Computed values

LaY2Si6 (space group R-3m) by HSE06 hybrid DFT => density of states within about 0.2 eV of the Fermi energy 0.542 states/eV per atom
Sc6Ga2N (space group Fm-3m), +1% biaxial strain parallel to (001), zero out-of-plane strain by SCAN => density of states within about 0.2 eV of the Fermi energy 0.916 states/eV per atom
Mo4Cu (space group I4/m), in the Mo4Ag lattice by HSE06 hybrid DFT => density of states within about 0.2 eV of the Fermi energy 0.690 states/eV per atom
Sc3AlO (space group Cmmm) by DFT (PBEsol) => density of states within about 0.2 eV of the Fermi energy 0.536 states/eV per atom, Voigt–Reuss–Hill shear modulus 67.64 GPa, polycrystalline Young's modulus (Hill) 166.4 GPa, Poisson's ratio from the Hill-averaged bulk and shear moduli 0.230, vL (polycrystal) 7.352 km/s, polycrystalline transverse sound velocity 4.354 km/s
Ta8Pd (space group I4/mmm) by r2SCAN meta-GGA => density of states within about 0.2 eV of the Fermi energy 0.703 states/eV per atom, Voigt–Reuss–Hill shear modulus 77.05 GPa, polycrystalline Young's modulus (Hill) 205.7 GPa, stiffness matrix element C11 302.1 GPa, stiffness matrix element C12 161.1 GPa, stiffness matrix element C13 161.8 GPa
Pt7Ni2 (space group P-31m) by HSEsol => density of states within about 0.2 eV of the Fermi energy 0.501 states/eV per atom, near-EF spin polarization -5.12 %, maximum local spin moment 1.446 Bohr magnetons
HfPd5 (space group Cmmm) by HSE06 hybrid DFT => density of states within about 0.2 eV of the Fermi energy 0.218 states/eV per atom
LaWF6 (space group Fm-3m), on the lattice of ScWF6 by r2SCAN meta-GGA => density of states within about 0.2 eV of the Fermi energy 1.382 states/eV per atom
FeCo2PdN (space group P4/mmm) by r2SCAN meta-GGA => density of states within about 0.2 eV of the Fermi energy 0.569 states/eV per atom, near-EF spin polarization -75.04 %, maximum local spin moment 2.938 Bohr magnetons
NiCuTe (space group F-43m), at 15 GPa by MS2 => density of states within about 0.2 eV of the Fermi energy 0.431 states/eV per atom, average band velocity magnitude at EF 7.059 10⁵ m/s
LaLuPS (space group R3m) by optB88-vdW => density of states within about 0.2 eV of the Fermi energy 0.348 states/eV per atom, average band velocity magnitude at EF 6.613 10⁵ m/s
Ga2Si (space group C2/m), in the Ga2Al lattice by DFT (PBEsol) => density of states within about 0.2 eV of the Fermi energy 0.386 states/eV per atom, average band velocity magnitude at EF 12.23 10⁵ m/s, direction-averaged Drude plasma frequency 11.30 eV, mean ρ0 × λ over crystal directions 5.747 10⁻¹⁶ Ω m²
TiMo2 (space group Fd-3m) by DFT (PBEsol) => density of states within about 0.2 eV of the Fermi energy 0.573 states/eV per atom, Voigt–Reuss–Hill shear modulus 69.50 GPa, polycrystalline Young's modulus (Hill) 187.8 GPa, stiffness matrix element C11 285.1 GPa, stiffness matrix element C12 172.4 GPa, stiffness matrix element C44 79.93 GPa
Pb2Fe2OS2F2 (space group I4/mmm), -3% biaxial strain parallel to (001), zero out-of-plane strain by BEEF-vdW => density of states within about 0.2 eV of the Fermi energy 0.385 states/eV per atom, near-EF spin polarization -36.83 %, maximum local spin moment 3.290 Bohr magnetons, E_strain 21.52 meV per atom, average in-plane stress (tensile positive) -6.645 GPa
Ir2CuZn (space group P4mm), +1.5% axial strain along [100] at fixed cross-section by DFT (PBEsol) => density of states within about 0.2 eV of the Fermi energy 0.748 states/eV per atom, average band velocity magnitude at EF 3.492 10⁵ m/s, E_strain 3.834 meV per atom, applied uniaxial stress (σ > 0 for tension) 5.886 GPa
Z-phase TaCrN (space group P4/nmm), biaxially strained by +1.5% in the (001) plane by rMGGAC => density of states within about 0.2 eV of the Fermi energy 0.371 states/eV per atom
HfTiSi (space group P-62m) by GAM => density of states within about 0.2 eV of the Fermi energy 0.409 states/eV per atom
PdIn (space group P6_3/mmc) by SCAN+rVV10 => density of states within about 0.2 eV of the Fermi energy 0.339 states/eV per atom, average band velocity magnitude at EF 9.080 10⁵ m/s
AuPd3 (space group Pmm2) by DFT (PBEsol) => density of states within about 0.2 eV of the Fermi energy 1.720 states/eV per atom, average band velocity magnitude at EF 2.130 10⁵ m/s, direction-averaged Drude plasma frequency 4.901 eV, mean ρ0 × λ over crystal directions 6.591 10⁻¹⁶ Ω m²
Hf2Mo (space group P-3m1) by DFT (PBEsol) => density of states within about 0.2 eV of the Fermi energy 1.184 states/eV per atom, Voigt–Reuss–Hill shear modulus 39.43 GPa, polycrystalline Young's modulus (Hill) 108.6 GPa, stiffness matrix element C11 202.0 GPa, stiffness matrix element C12 143.6 GPa, stiffness matrix element C13 102.1 GPa
SrIr2As2 (space group I4/mmm) by r2SCAN meta-GGA => density of states within about 0.2 eV of the Fermi energy 0.402 states/eV per atom, Voigt–Reuss–Hill shear modulus 25.55 GPa, polycrystalline Young's modulus (Hill) 70.64 GPa, stiffness matrix element C11 208.4 GPa, stiffness matrix element C12 94.44 GPa, stiffness matrix element C13 61.12 GPa
Cu2Ga3 (space group P-3m1) by DFT-LDA => density of states within about 0.2 eV of the Fermi energy 0.385 states/eV per atom
CuAg (space group P-6m2) by HSE06 hybrid DFT => density of states within about 0.2 eV of the Fermi energy 0.247 states/eV per atom, average band velocity magnitude at EF 14.05 10⁵ m/s, Voigt–Reuss–Hill shear modulus 32.70 GPa, polycrystalline Young's modulus (Hill) 88.64 GPa, stiffness matrix element C11 156.8 GPa, stiffness matrix element C12 94.07 GPa
TiNbSiC (space group P-6m2), in the TiNbGaC lattice by r2SCAN meta-GGA => density of states within about 0.2 eV of the Fermi energy 0.465 states/eV per atom
Y2PdAg (space group Fm-3m) by DFT (PBEsol) => density of states within about 0.2 eV of the Fermi energy 0.717 states/eV per atom, average band velocity magnitude at EF 5.130 10⁵ m/s, Voigt–Reuss–Hill shear modulus 30.20 GPa, polycrystalline Young's modulus (Hill) 81.31 GPa, stiffness matrix element C11 123.0 GPa, stiffness matrix element C12 70.56 GPa
ruthenium monoboride (space group P-6m2), biaxially strained by -1% in the (10-10) plane by SG4 => density of states within about 0.2 eV of the Fermi energy 0.273 states/eV per atom, average band velocity magnitude at EF 6.678 10⁵ m/s, E_strain 4.728 meV per atom, average in-plane stress (tensile positive) -7.576 GPa
In4PNSb2 (space group Amm2) by r2SCAN+SOC => density of states within about 0.2 eV of the Fermi energy 0.249 states/eV per atom
Zr2ZnAl (space group Pmmm) by MS-B86bl => density of states within about 0.2 eV of the Fermi energy 0.708 states/eV per atom, average band velocity magnitude at EF 3.420 10⁵ m/s
ZrIrCuZn (space group I-4m2), in the ZrIrPtZn lattice by DFT-LDA => density of states within about 0.2 eV of the Fermi energy 0.577 states/eV per atom, average band velocity magnitude at EF 3.110 10⁵ m/s
Pd3AuInSn (space group P3m1) by WC => density of states within about 0.2 eV of the Fermi energy 0.407 states/eV per atom
TaCo2 (space group Cmmm) by AM05 => density of states within about 0.2 eV of the Fermi energy 0.553 states/eV per atom
Ga3AlN3P (space group P3m1) by DFT (PBEsol) => density of states within about 0.2 eV of the Fermi energy 0.061 states/eV per atom, Voigt–Reuss–Hill shear modulus 69.63 GPa, polycrystalline Young's modulus (Hill) 179.6 GPa, stiffness matrix element C11 230.6 GPa, stiffness matrix element C12 99.01 GPa, stiffness matrix element C13 81.57 GPa